Relaxed structures from a DFT study of RuO4 adsorbed on bare Pd(111)

They can include metastable forms and reference structures, such as a clean host or a free molecule. Learned potentials proposed many of the starting structures, and made any amorphous part.

A slab (O4Pd64Ru), relaxed in r2SCAN+rVV10 with the first 32 atoms held:
69
Lattice="11.0037 0 0 -5.5019 9.5295 0 0 0 24" pbc="T T F"
Pd 0 1.589 5
Pd 2.751 1.589 5
Pd 5.503 1.589 5
Pd 8.254 1.589 5
Pd -1.375 3.971 5
Pd 1.375 3.971 5
Pd 4.127 3.971 5
Pd 6.878 3.971 5
Pd -2.751 6.354 5
Pd 0 6.354 5
Pd 2.751 6.354 5
Pd 5.503 6.354 5
Pd -4.127 8.736 5
Pd -1.375 8.736 5
Pd 1.375 8.736 5
Pd 4.127 8.736 5
Pd 1.375 0.794 7.246
Pd 4.127 0.794 7.246
Pd 6.878 0.794 7.246
Pd 9.629 0.794 7.246
Pd 0 3.177 7.246
Pd 2.751 3.177 7.246
Pd 5.503 3.177 7.246
Pd 8.254 3.177 7.246
Pd -1.375 5.559 7.246
Pd 1.375 5.559 7.246
Pd 4.127 5.559 7.246
Pd 6.878 5.559 7.246
Pd -2.751 7.942 7.246
Pd 0 7.942 7.246
Pd 2.751 7.942 7.246
Pd 5.503 7.942 7.246
Pd 0.003 -0.001 9.473
Pd -1.37 2.38 9.47
Pd 1.378 2.381 9.472
Pd 4.129 2.379 9.471
Pd 6.882 2.379 9.471
Pd -2.745 4.764 9.471
Pd 0.004 4.775 9.49
Pd 2.754 4.763 9.472
Pd 5.506 4.763 9.473
Pd -4.122 7.147 9.471
Pd 1.373 7.149 9.512
Pd 4.13 7.146 9.471
Pd -1.364 7.15 9.511
Pd -2.738 9.523 9.49
Pd 0.004 9.519 9.511
Pd 2.745 9.522 9.49
Pd 0.015 1.581 11.735
Pd 2.753 1.598 11.732
Pd 5.514 1.624 11.721
Pd 8.279 1.599 11.726
Pd -1.37 3.944 11.726
Pd 1.398 3.945 11.73
Pd 4.141 3.967 11.732
Pd 6.889 3.965 11.728
Pd -2.775 6.326 11.721
Pd 2.796 6.328 11.724
Pd 5.513 6.343 11.732
Pd -4.133 8.73 11.732
Pd 4.161 8.73 11.73
Pd 0.011 6.307 11.79
Pd -1.395 8.748 11.786
Pd 1.421 8.75 11.79
O 0.007 6.282 13.823
O -1.43 8.765 13.823
O 1.439 8.765 13.824
Ru 0.004 7.938 14.455
O 0.006 7.937 16.143

A slab (O4Pd64Ru), relaxed in r2SCAN+rVV10 with the first 32 atoms held:
69
Lattice="11.0037 0 0 -5.5019 9.5295 0 0 0 24" pbc="T T F"
Pd 0 1.589 5
Pd 2.751 1.589 5
Pd 5.503 1.589 5
Pd 8.254 1.589 5
Pd -1.375 3.971 5
Pd 1.375 3.971 5
Pd 4.127 3.971 5
Pd 6.878 3.971 5
Pd -2.751 6.354 5
Pd 0 6.354 5
Pd 2.751 6.354 5
Pd 5.503 6.354 5
Pd -4.127 8.736 5
Pd -1.375 8.736 5
Pd 1.375 8.736 5
Pd 4.127 8.736 5
Pd 1.375 0.794 7.246
Pd 4.127 0.794 7.246
Pd 6.878 0.794 7.246
Pd 9.629 0.794 7.246
Pd 0 3.177 7.246
Pd 2.751 3.177 7.246
Pd 5.503 3.177 7.246
Pd 8.254 3.177 7.246
Pd -1.375 5.559 7.246
Pd 1.375 5.559 7.246
Pd 4.127 5.559 7.246
Pd 6.878 5.559 7.246
Pd -2.751 7.942 7.246
Pd 0 7.942 7.246
Pd 2.751 7.942 7.246
Pd 5.503 7.942 7.246
Pd 0.004 0 9.468
Pd -1.369 2.391 9.493
Pd 1.379 2.392 9.494
Pd 4.131 2.38 9.475
Pd 6.881 2.381 9.475
Pd -2.736 4.758 9.495
Pd 0.005 4.762 9.521
Pd 2.745 4.757 9.494
Pd 5.505 4.763 9.471
Pd -4.12 7.144 9.468
Pd -1.362 7.138 9.495
Pd 1.371 7.137 9.493
Pd 4.128 7.144 9.467
Pd -2.747 9.528 9.471
Pd 0.004 9.527 9.475
Pd 2.755 9.527 9.469
Pd 0.014 1.539 11.722
Pd 2.774 1.564 11.733
Pd 5.514 1.581 11.732
Pd 8.254 1.561 11.726
Pd 4.159 3.963 11.733
Pd 6.865 3.962 11.73
Pd 5.515 6.349 11.731
Pd -2.775 6.367 11.724
Pd 2.8 6.365 11.722
Pd -4.117 8.726 11.732
Pd 1.399 8.747 11.726
Pd 4.143 8.726 11.727
Pd -1.374 8.75 11.73
Pd -1.406 3.941 11.784
Pd 1.426 3.941 11.788
Pd 0.01 6.395 11.785
O -1.418 3.931 13.819
O 1.441 3.933 13.829
O 0.013 6.409 13.822
Ru 0.01 4.758 14.465
O -0.004 4.764 16.152

A slab (O4Pd64Ru), relaxed in r2SCAN+rVV10 with the first 32 atoms held:
69
Lattice="11.0037 0 0 -5.5019 9.5295 0 0 0 24" pbc="T T F"
Pd 0 1.589 5
Pd 2.751 1.589 5
Pd 5.503 1.589 5
Pd 8.254 1.589 5
Pd -1.375 3.971 5
Pd 1.375 3.971 5
Pd 4.127 3.971 5
Pd 6.878 3.971 5
Pd -2.751 6.354 5
Pd 0 6.354 5
Pd 2.751 6.354 5
Pd 5.503 6.354 5
Pd -4.127 8.736 5
Pd -1.375 8.736 5
Pd 1.375 8.736 5
Pd 4.127 8.736 5
Pd 1.375 0.794 7.246
Pd 4.127 0.794 7.246
Pd 6.878 0.794 7.246
Pd 9.629 0.794 7.246
Pd 0 3.177 7.246
Pd 2.751 3.177 7.246
Pd 5.503 3.177 7.246
Pd 8.254 3.177 7.246
Pd -1.375 5.559 7.246
Pd 1.375 5.559 7.246
Pd 4.127 5.559 7.246
Pd 6.878 5.559 7.246
Pd -2.751 7.942 7.246
Pd 0 7.942 7.246
Pd 2.751 7.942 7.246
Pd 5.503 7.942 7.246
Pd 0.004 0 9.468
Pd -1.369 2.391 9.493
Pd 1.38 2.391 9.494
Pd 4.131 2.38 9.475
Pd 6.882 2.38 9.475
Pd -2.736 4.757 9.495
Pd 0.005 4.761 9.521
Pd 2.745 4.756 9.495
Pd 5.505 4.762 9.472
Pd -4.12 7.143 9.468
Pd -1.362 7.137 9.494
Pd 1.371 7.137 9.493
Pd 4.128 7.143 9.467
Pd -2.747 9.528 9.471
Pd 0.004 9.527 9.475
Pd 2.755 9.527 9.469
Pd 0.014 1.538 11.722
Pd 2.774 1.564 11.733
Pd 5.514 1.58 11.732
Pd 8.255 1.561 11.726
Pd 4.159 3.962 11.733
Pd 6.866 3.961 11.73
Pd 5.515 6.348 11.731
Pd -2.775 6.366 11.724
Pd 2.8 6.365 11.722
Pd -4.116 8.725 11.732
Pd -1.374 8.749 11.73
Pd 1.4 8.746 11.726
Pd 4.143 8.725 11.727
Pd -1.406 3.94 11.786
Pd 1.427 3.941 11.79
Pd 0.01 6.394 11.783
O -1.42 3.928 13.822
O 1.439 3.931 13.83
O 0.012 6.407 13.818
Ru 0.007 4.757 14.464
O -0.006 4.764 16.151

A slab (O4Pd64Ru), relaxed in rev-vdW-DF2 with the first 32 atoms held:
69
Lattice="11.0752 0 0 -5.5376 9.5914 0 0 0 24.156" pbc="T T F"
Pd 0 1.599 5.033
Pd 2.769 1.599 5.033
Pd 5.539 1.599 5.033
Pd 8.308 1.599 5.033
Pd -1.384 3.997 5.033
Pd 1.384 3.997 5.033
Pd 4.154 3.997 5.033
Pd 6.923 3.997 5.033
Pd -2.769 6.395 5.033
Pd 0 6.395 5.033
Pd 2.769 6.395 5.033
Pd 5.539 6.395 5.033
Pd -4.154 8.793 5.033
Pd -1.384 8.793 5.033
Pd 1.384 8.793 5.033
Pd 4.154 8.793 5.033
Pd 1.384 0.799 7.293
Pd 4.154 0.799 7.293
Pd 6.923 0.799 7.293
Pd 9.692 0.799 7.293
Pd 0 3.198 7.293
Pd 2.769 3.198 7.293
Pd 5.539 3.198 7.293
Pd 8.308 3.198 7.293
Pd -1.384 5.595 7.293
Pd 1.384 5.595 7.293
Pd 4.154 5.595 7.293
Pd 6.923 5.595 7.293
Pd -2.769 7.994 7.293
Pd 0 7.994 7.293
Pd 2.769 7.994 7.293
Pd 5.539 7.994 7.293
Pd 0 0.002 9.532
Pd -1.382 2.397 9.529
Pd 1.383 2.398 9.532
Pd 4.152 2.397 9.53
Pd 6.923 2.397 9.529
Pd -2.767 4.796 9.53
Pd 2.768 4.796 9.53
Pd 5.538 4.796 9.533
Pd -4.153 7.196 9.53
Pd 4.153 7.195 9.53
Pd 0 4.809 9.55
Pd -1.376 7.199 9.572
Pd 1.377 7.198 9.573
Pd -2.759 9.586 9.551
Pd 0 9.582 9.573
Pd 2.758 9.585 9.55
Pd 0.007 1.595 11.806
Pd 2.764 1.612 11.8
Pd 5.542 1.638 11.787
Pd 8.325 1.613 11.795
Pd -1.387 3.974 11.795
Pd 1.4 3.975 11.798
Pd 4.16 3.996 11.802
Pd 6.926 3.995 11.799
Pd -2.8 6.371 11.788
Pd 2.807 6.373 11.79
Pd 5.542 6.389 11.802
Pd -4.166 8.79 11.801
Pd 4.18 8.79 11.799
Pd 0.004 6.354 11.87
Pd -1.41 8.807 11.868
Pd 1.422 8.81 11.87
O 0.005 6.328 13.921
O -1.437 8.823 13.921
O 1.445 8.822 13.921
Ru 0.004 7.992 14.56
O 0.003 7.992 16.26

A slab (O4Pd64Ru), relaxed in vdW-DF2 with the first 32 atoms held:
69
Lattice="11.5682 0 0 -5.7841 10.0183 0 0 0 25.2312" pbc="T T F"
Pd 0 1.671 5.256
Pd 2.892 1.671 5.256
Pd 5.785 1.671 5.256
Pd 8.677 1.671 5.256
Pd -1.446 4.175 5.256
Pd 1.445 4.175 5.256
Pd 4.339 4.175 5.256
Pd 7.231 4.175 5.256
Pd -2.892 6.68 5.256
Pd 0 6.68 5.256
Pd 2.892 6.68 5.256
Pd 5.785 6.68 5.256
Pd -4.339 9.184 5.256
Pd -1.446 9.184 5.256
Pd 1.445 9.184 5.256
Pd 4.339 9.184 5.256
Pd 1.445 0.835 7.618
Pd 4.339 0.835 7.618
Pd 7.231 0.835 7.618
Pd 10.123 0.835 7.618
Pd 0 3.34 7.618
Pd 2.892 3.34 7.618
Pd 5.785 3.34 7.618
Pd 8.677 3.34 7.618
Pd -1.446 5.844 7.618
Pd 1.445 5.844 7.618
Pd 4.339 5.844 7.618
Pd 7.231 5.844 7.618
Pd -2.892 8.349 7.618
Pd 0 8.349 7.618
Pd 2.892 8.349 7.618
Pd 5.785 8.349 7.618
Pd -1.442 2.503 9.948
Pd 1.446 2.503 9.95
Pd 4.339 2.501 9.948
Pd 7.233 2.502 9.949
Pd -2.887 5.009 9.949
Pd 2.892 5.008 9.95
Pd -4.334 7.516 9.949
Pd 4.34 7.515 9.95
Pd 0.002 0.001 9.95
Pd 0.003 5.027 9.978
Pd 5.787 5.008 9.953
Pd -1.432 7.519 10.002
Pd 1.44 7.518 10.003
Pd -2.873 10.008 9.977
Pd 0.002 10.005 10.003
Pd 2.878 10.008 9.977
Pd 0.012 1.664 12.326
Pd 2.886 1.688 12.321
Pd 5.792 1.718 12.303
Pd 8.704 1.688 12.314
Pd -1.447 4.142 12.314
Pd 1.469 4.143 12.318
Pd 4.351 4.173 12.322
Pd 7.238 4.17 12.319
Pd -2.929 6.649 12.304
Pd 2.944 6.65 12.307
Pd 5.792 6.67 12.323
Pd -4.356 9.181 12.321
Pd 4.378 9.18 12.319
Pd 0.007 6.611 12.4
Pd -1.49 9.21 12.399
Pd 1.509 9.212 12.4
O 0.011 6.666 14.518
O -1.442 9.182 14.522
O 1.463 9.181 14.518
Ru 0.011 8.343 15.206
O 0.016 8.34 16.93
